DFT results

compound; symmetry; system; functional; remark; result
α-cristobalite SiO2(101) with 4.9 single silanols per nm²; -; "O atom (in C6H15HfO3; bonded to C and Hf; one of 2 alike) of the adsorbed product of the step O-Hf(OiPr)3* + H2O → O-Hf(OH)(OiPr)2* + iPrOH (earlier: Hf(OiPr)4 monomer binds at O-H and loses OiPr as iPrOH), coverage 0.61 per nm²"; HSE06 ΔSCF on r2SCAN+rVV10 geometries; "not checked against measurements; the product may have lower forms"; core-level O 1s binding-energy shift (relative to O bonded to C and Hf in gaseous Hf(OiPr)4) 0.43 eV
adsorbate-free Ge(100) with buckled Ge-Ge dimers in a p(2×2) arrangement; -; "F atom (bonded to Ge of the surface; F-surface Ge 1.76 Å) of reacted XeF2 (split into Xe (with no bond to the surface) and 2 × F (on Ge)), coverage 0.78 per nm²"; HSE06 ΔSCF on r2SCAN+rVV10 geometries; "not checked against measurements; other products may be lower"; ΔBE(F 1s) vs. F bonded to Xe in XeF2(g) -2.38 eV
diamond (carbon); -; Fe interstitial, charge -2, no free-carrier scattering; r2SCAN + T-matrix and Boltzmann transport; this method missed its lab check on dopants that give free carriers; "κph (T = 300 K, n_def = 1 × 10¹⁷ cm⁻³) 2310 W/mK; lattice thermal conductivity κL (300 K, 1e18 defects/cm³) 2070 W/mK; lattice heat conductivity for 1 × 10¹⁹ defects per cubic centimeter at room temperature 1200 W/mK; κL at room temperature with 1 × 10²⁰ defects/cm³ 411 W/mK"
rupture of the Ta–O bond of TaO(OH)2-OTaO(OH)2 (a molecular model of Ta2O5) on attack by acetic acid in water; -; 3 further explicit waters, etchant at 1 mol/L, a path on which the metal first binds the new group; LC-ωPBE-D3(BJ)/SMD//B3LYP-D4; "this method missed its lab check; includes the metal's uptake of water; the metal may hold too few waters; forms with a further bridge, which can be much lower, were left out"; relative Gibbs energy of the post-reaction complex (25 °C, separated reactants as zero) -59.4 kJ mol⁻¹
gaseous tetramethylgermane (GeMe4); -; Ge atom (bonded to 4 C), isolated molecule; r2SCAN ΔSCF on r2SCAN+rVV10 geometries; a 3p hole stands in for the 3d one; "Ge 3d5/2 CEBE (vs. vacuum, calibrated to one measured line) 35.38 eV; XPS chemical shift of Ge 3d5/2 vs. Ge bonded to 4 H in GeH4(g) -1.47 eV; initial-state contribution to the Ge 3d5/2 core-level shift relative to Ge bonded to 4 H in gas-phase GeH4 -0.84 eV; screening term in ΔEB(Ge 3d5/2) relative to Ge bound to 4 H in GeH4(g) -0.63 eV"
Ti(0001) clean surface; -; reaction MoO2Cl2 → MoO2Cl* + Cl* (dissociative adsorption), 1.19 nm² cell; r2SCAN+rVV10; "this method missed its lab check on barriers; a higher saddle may lie on the way; a lower path may exist; other bonds change too; r2SCAN+rVV10's magnetism here may be an artefact; the saddle covers only a later part of the step"; "energy barrier measured from the start of the path 0.23 eV; ETS − E(separated reactants) -9.21 eV; Ea,rev 0.32 eV"
Ir (iridium); Fm-3m; S interstitial, most stable site, S next to 6 Ir, S taken from S2 gas; PBEsol on rescaled r2SCAN geometries; "not checked against measurements; the small cell strains the interstitial, raising its energy"; "solution energy without ZPE correction 4.21 eV; zero-point-corrected dissolution energy (zero-point term from r²SCAN) 4.28 eV"
a-InGaZnO4 model prepared by cooling at 3 K/ps; -; "Zn atom (bonded to 4 O and 1 H; to 4 O without the defect; 2.12 Å from the defect) at interstitial H (charge -1; as H on metal; nearest metals In at 1.8 Å, Zn at 1.9 Å, Zn at 2.1 Å, Zn at 2.3 Å and In at 3.2 Å)"; r2SCAN; "such values missed their lab check; a learned potential made the glass; usually not the lowest form at this charge; includes a lasting rearrangement of the glass"; "C_Q(⁶⁷Zn) 20.9 MHz; asymmetry ηQ of the quadrupole coupling tensor 0.57"
AlN (aluminium nitride); -; Al-site Ga, neutral, 1e20 defects/cm³, averaged over directions; r2SCAN + T-matrix and Boltzmann transport; this method missed its lab check; "κph at room temperature for a 20 nm phonon-boundary scattering length 30.7 W/mK; κph at room temperature for a 100 nm phonon-boundary scattering length 66.3 W/mK; κph at room temperature for a 1000 nm phonon-boundary scattering length 115 W/mK"
HF-treated TiO2 anatase (101) (bare before treatment, 0.9 HF/nm² adsorbed); -; reaction HF(g) → HF(surface, split or whole), 1.16 nm² cell; RPBE//r2SCAN+rVV10; not checked against measurements; average reaction energy from zero to this coverage -0.70 eV
initially bare Mo(110), then modified (added H: 4.8 per nm²); -; recoil ejection of H from the surface, kick along the outward normal to the H atom, which has 3 H-Mo bonds to the surface and is outermost, 0.84 nm² cell at 0 K; r2SCAN; this method missed its lab check on differences between elements' cohesive energies; E_removal (neutral H to infinite separation, unrelaxed) 3.15 eV
pristine TiN (100) facet; -; "C atom (bonded to 3 H and Si; one of 3 alike) of intact adsorbed SiHMe3, coverage 0.86 per nm²"; r2SCAN ΔSCF on r2SCAN+rVV10 geometries; not checked against measurements; initial-state part of the C 1s shift (relative to C bonded to 3 H and Si in gaseous SiHMe3, after adding the adsorbate-free surface's work function) 0.60 eV
O vacancy near the interface of m-HfO2(001) on a-SiO2; -; 3.5 Å into the amorphous SiO2 from interface 2, at a site bonded to 2 Si; r2SCAN; "one site in one model; a metastable level in HSE06; includes a wider rearrangement of the stack; the same calculation in HSE06 missed its lab check"; Et − EV (+2/+1, m-HfO2) 2.00 eV
CH3NCH2CHN(CH2)CH3(ads) → CH3NCH2CH(ads) + CH3NCH2(ads) on mixed-terminated (Ni/Si) NiSi(111); -; -; RPBE//rev-vdW-DF2; -; intrinsic activation energy of the surface step, from the adsorbed reactant 0.87 eV
amorphous Al2O3/amorphous In3GaZn2O8 heterostructure; -; "Zn atom (bonded to 4 O at 1.89 to 2.01 Å; 6.5 Å into the amorphous In3GaZn2O8 from the interface) in a stack"; PBEsol ΔSCF on HSE06 geometries; "atoms' shifts narrowly missed their lab check; one small model of the interface"; "ΔBE(Zn 2p) vs. the amorphous In3GaZn2O8 interior mean -0.23 eV; initial-state (IS) term of the Zn 2p core-level shift (CLS) with the mean line inside the amorphous In3GaZn2O8 taken as zero -0.28 eV; electronic relaxation contribution to the Zn 2p BE shift from the average over interior zinc atoms of the amorphous In3GaZn2O8 0.05 eV"
Si adsorbed on free-standing single-layer h-BN; -; -; r2SCAN+rVV10; "the conduction band edge is a weakly bound state; such values missed their lab check"; "E_CBM - E(2+/+) 6.84 eV; E_CBM - E(+/0) 4.47 eV; E_CBM - E(0/−) 0.98 eV"
a-Si3N4 with 4.3 NH2/nm² and 4.3 NH/nm²; -; reaction WF6 → WF5* + F* (opening one of the surface's Si-N bonds), 1.16 nm² cell, gas at 10 Pa; transition-state theory on HSE06-D3(BJ)//r2SCAN+rVV10; "r2SCAN+rVV10 missed its lab check on sticking probabilities; a higher saddle may lie on the way; an unconfirmed saddle; its edge-sharing tetrahedra may be unusually reactive; one patch of a glass that a learned potential made; the slab has a lower form; with estimated vibrations"; log kb (base 10, backward reaction, s⁻¹) at 250 °C 1.7
single-atom Cl adsorbate on the Rh(111) facet; -; -; RPBE//rev-vdW-DF2; the same calculation in rev-vdW-DF2 missed its lab check on binding energies; "Gibbs adsorption energy within the harmonic approximation at 200 °C and 10 Pa -1.94 eV; Gibbs adsorption energy within the harmonic approximation at 300 °C and 10 Pa -1.73 eV; Gibbs adsorption energy within the harmonic approximation at 400 °C and 10 Pa -1.52 eV"
the reaction CH3C(CH2)CH3* → CH3C(CH2)CH2* + H* on Mo/N-terminated β-Mo2N(001); -; -; optB88-vdW//rev-vdW-DF2; the same calculation in rev-vdW-DF2 missed its lab check; "intrinsic activation energy of the surface step, from the adsorbed reactant 0.46 eV; transition-state energy relative to the gas-phase reactant -0.98 eV"
amorphous Al2O3 film surface with an areal OH density of 7.2/nm²; -; "reaction [C4H7O2]* + MoCl5 → Cl* + [C4H7O2]MoCl4* at a full inhibitor layer of butanoic acid (bound by nPrCOOH + OH* → C4H7O2* + H2O; 4.5 per nm²), less one molecule per cell,, 1.11 nm² cell"; r2SCAN+rVV10; "not checked against measurements; an unconfirmed saddle; one patch of a glass that a learned potential made; the reference layer relaxed to a lower form; the slab has a lower form"; "energy of the transition state with respect to the separated reactants 0.48 eV; activation barrier from the adsorbed state 1.94 eV"
gaseous IrF2(OH)⁺; -; doublet, cation of: difluoro(hydroxo)iridium; ωB97M-V//ωB97X-D3(BJ); -; change in electronic energy from doublet to quartet 0.29 eV
In–O bond cleavage in InF2(H2O)-OIn(OH)2(H2O) (a cluster model of In2O3) by HF in aqueous solution; -; 3 further explicit waters, etchant at 1 mol/L, a path on which the metal first binds the new group; ωB97M-V/C-PCM//B3LYP-D4; "this method missed its lab check; the change with temperature is unreliable; the metal has fewer neighbors than in many solids, so may react far more easily than its film; the metal may hold too few waters; ωB97M-V's barriers on metals are below measured ones; forms with a further bridge, which can be much lower, were left out"; decadic logarithm of the Eyring–Polanyi rate per bond in s⁻¹ at 80 °C with etchant at 1 mol dm⁻³ 3.8
boron impurity at the Σ5 (210)[001] symmetric tilt boundary in fcc copper; -; interstitial, 1.17 solute atoms per nm²; LAK + Landauer transport; "the same calculation in r2SCAN missed its lab check on pure metals' clean boundaries; may not be converged"; "ΔRA relative to the clean boundary 0.027 fΩ m²; specific resistance 0.172 fΩ m²; average reflection probability R 16.6 %; areal Landauer conductance 0.9630 ×10¹⁵ S/m²"
an isolated pair of neutral H and Cu atoms; -; lowest electronic state found, classical scattering by the repulsive part of the potential, by centre-of-mass energy; scalar-relativistic MP2; not checked against measurements; "cross section for momentum transfer at an energy of 100 eV 0.717 Å²; cross section for momentum transfer at an energy of 300 eV 0.341 Å²; cross section for momentum transfer at an energy of 1000 eV 0.125 Å²; cross section for momentum transfer at an energy of 3000 eV 0.0379 Å²"
MoP (molybdenum monophosphide); P-6m2; isolated 1.11 nm thick (0001) slab, 7 atomic layers, both faces Mo-terminated; PBEsol on rescaled r2SCAN geometries; -; electronic density of states at the Fermi energy, N(EF) 0.924 states/(eV atom)
Si–O bond cleavage in SiF3-OSi(OH)3 (a cluster model of SiO2) by HF in aqueous solution; -; 3 further explicit waters, etchant at 1 mol/L, associative path; DLPNO-CCSD(T)/CBS//B3LYP-D4 plus ωB97M-V/SMD solvation; "this method missed its lab check; in ωB97M-V/SMD it lies below a neighboring minimum, so is no barrier from that side"; free energy of the H-transfer transition state TS3 relative to the isolated reactants at 25 °C 15.3 kJ mol⁻¹
aqueous cleavage of the Si-N bond of Si(NH2)3-NHSiH3 (a cluster model of silicon nitride) by water (helped by NH4⁺); -; 3 further explicit waters, etchant at 1 mol/L, associative path; B3LYP-D4/C-PCM; "this method missed its lab check; probably overstates the barrier, as another protonated group would leave first; ωB97M-V's Si-N barriers are far below those from measured etch rates"; free energy difference at 25 °C between the two points that fix the ωB97M-V barrier (upper minus lower) 41.5 kJ mol⁻¹
an extra Zn atom in borosilicate glass with four B to 15 Si; -; charge +2, mean over cells' lowest sites; r2SCAN; the glass is a bond-switching model; "Bader charge on the Zn atom 1.42 e; total spin moment of the cell 0 μB"
gaseous In(hfac)⁺; -; doublet, cation of: (hexafluoroacetylacetonato)indium; ωB97X-D3(BJ); -; "distance between the central In atom and a coordinating O atom 2.623 Å; angle between two In–O bonds 66 deg"
the gas-phase reaction [InH2(vinyl)]2 → 2 InH2(vinyl); -; -; a collision-limit estimate on ωB97M(2)//PBE0-D3(BJ); not checked against measurements; "log10 of the upper-bound first-order rate constant (s⁻¹) in the high-pressure limit at 200 °C 9.4; log10 of the upper-bound first-order rate constant (s⁻¹) in the high-pressure limit at 300 °C 11.1; log10 of the upper-bound first-order rate constant (s⁻¹) in the high-pressure limit at 400 °C 12.4"
Ru2Si; Pnma; r2SCAN structure, axes b < a < c; r2SCAN with spin–orbit coupling; -; ⟨vF⟩ 3.21 ×10⁵ m/s
gaseous Ru(allyl)Br; -; name: (allyl)bromoruthenium; PBE0-D3(BJ)//ωB97X-D3(BJ); the singlet is spin-contaminated, so the true gap is probably about twice this; electronic energy difference (singlet minus triplet) 0.35 eV